1. WMoS4, sheet, -1.5% biaxial strain in its plane: rev-vdW-DF2 VBM depth below vacuum 5.9 eV
2. PtSSe, 2D sheet, +1% in-plane biaxial strain: GGA-PBEsol (remark: doubtful) VBM depth below vacuum 6.3 eV
3. ordered GeS₀.₅Se₀.₅, 2D sheet, +2.4% in-plane biaxial strain: HSE06@PBE VBM depth below vacuum 5.3 eV
4. MoSeTe, sheet: GGA-PBE (remark: doubtful) VBM depth below vacuum 4.8 eV
5. Sb₃GaSe₄Te₂, 2D sheet, +3% in-plane biaxial strain: PBE0@PBE (remark: doubtful) VBM depth below vacuum 5.6 eV
6. SrPbPCl, sheet: PBE0@PBE (remark: doubtful) VBM depth below vacuum 6.6 eV
7. ZrHfS₂Se₂, 2D sheet: HSEsol VBM depth below vacuum 6.4 eV
8. HfS2, sheet, +2% uniaxial strain along a shortest lattice vector, other dimensions held: GGA-PBE VBM depth below vacuum 6.4 eV